DFT results

DFT-r2SCAN gives orthorhombic Lu2 Na1 Nb1 O6 (space group #58) a ρ$_{calc}$ of 6.98 g/cm3 and a cohesive energy of 6.58 eV atom⁻¹.